First-principles data

* GdZn₅ [P6/mmm]: SevenNet-l3i5 (machine-learned potential) E_f -0.29 eV atom⁻¹
* Pb₃MgS₄ [P4/mmm]: HSE06 (remark: doubtful: it includes the strain energy of another functional's geometry) E_f -0.72 eV atom⁻¹
* Sn₂VTe₄ [P1̄]: PET-OMat-S (machine-learned potential) E_f -0.21 eV atom⁻¹
* LiNbRhTl [F-43m]: RPA@r2SCAN (remark: doubtful: it includes the strain energy of another functional's geometry) E_f -0.22 eV atom⁻¹
* MgLa₂PbO₆ [R3̄]: PBEsol E_f -2.61 eV atom⁻¹
* Ru₂V₂CN₃ [Cmmm]: PBEsol E_f -0.11 eV atom⁻¹
* Zr₃WSe₆ [R3̄]: LDA (remark: doubtful: it includes the strain energy of another functional's geometry) E_f -1.08 eV atom⁻¹
* In2Al2PAs3 [Cmmm]: r2SCAN E_f -0.14 eV atom⁻¹
* Ca₅PdAg₄ [P4/mmm]: r2SCAN E_f -0.36 eV atom⁻¹
* CaPb₂Hf₃O₉ [Cmmm]: LDA (remark: doubtful: it includes the strain energy of another functional's geometry) E_f -3.16 eV atom⁻¹
* Cs6TaNbTe8 [P-43m]: SCAN E_f -0.93 eV atom⁻¹
* TiCoNiZn [F-43m]: PBEsol E_f -0.38 eV atom⁻¹